{"formula": "Sm2MgZrO6", "sg": "P21/c", "case": "(11-2) surface, against: GaAs", "xc": "band alignment (HSE06, as a correction to r2SCAN)", "remark": "4f levels left out", "ΔE_c relative to GaAs (HSE06) [eV]": 2.36, "HSE06 valence band offset (hole barrier) from GaAs [eV]": 2.34, "HSE06 limiting barrier height from GaAs at the most stable surface [eV]": 2.34}
{"formula": "Sc2TiO5", "sg": "Cmc21", "case": "(110) surface", "xc": "band alignment (HSE06, as a correction to r2SCAN)", "ΔE_c relative to GaAs (HSE06) [eV]": 1.53, "HSE06 valence band offset (hole barrier) from GaAs [eV]": 2.11, "HSE06 limiting barrier height from GaAs at the most stable surface [eV]": 1.53}
{"formula": "Nd2MgGeO6", "sg": "P21/c", "case": "(010) surface, against: GaAs", "xc": "band alignment (HSE06, as a correction to r2SCAN)", "remark": "4f levels left out", "ΔE_c relative to GaAs (HSE06) [eV]": 2.83, "HSE06 valence band offset (hole barrier) from GaAs [eV]": 2.41, "HSE06 limiting barrier height from GaAs at the most stable surface [eV]": 2.41}